DFT results

We ran r2SCAN+D3 on KLi₂NbS₄ in No. 121 and found that its mass density is 2.47 g/cm^3 and its E_compound − E_competing phases is 38 meV per atom. We ran r2SCAN+rVV10 on ordered BaMg₀.₅Cd₁.₅ in No. 166 and found that its formation energy from the elements is -0.3 eV per atom. When CsInO₂ in No. 122 is calculated with r²SCAN (remark: without LO-TO splitting), the ω_max(Γ) is 686 cm⁻¹. We ran r²SCAN on Be₂O₄Si₂Th₃ in No. 139 and found that its mass density is 8.16 g/cm^3, its cohesion energy is 6.63 eV per atom and its DOS at E_F is 0.069 per eV per atom. We ran r2SCAN, from the optical spectrum on LiMoO3 in Imm2 and found that its Drude plasma frequency is 4.86 eV. We ran HSE on AuBe₂InTe₄ in No. 82 and found that its calculated minimum direct band gap is 1.47 eV. When N₃NaZr₂ in No. 71 is calculated with r²SCAN (remark: without LO-TO splitting), the ω_max(Γ) is 624 cm⁻¹. When CdCu₂S₄Si in No. 31 is calculated with a calculation of effective masses (r2SCAN on HSE06's structure, without spin-orbit coupling), the ⟨m_h*⟩ is 1.24 m₀, the electron effective mass for density of states calculations is 0.24 m₀, the m*_e along the lightest axis is 0.21 m₀, the largest principal value of the conduction-band effective mass tensor is 0.30 m₀, the splitting between the lowest and next conduction bands at the conduction band minimum is 0.74 eV and the m*_DOS,h is 1.45 m₀.